Calculated properties

Formula  Space group  System  Theory  Atomic volume [Å^3/atom]
ZrCu2Cs2Te4  C222, orthorhombic  -2.25% (001) biaxial strain  HSE06  33.5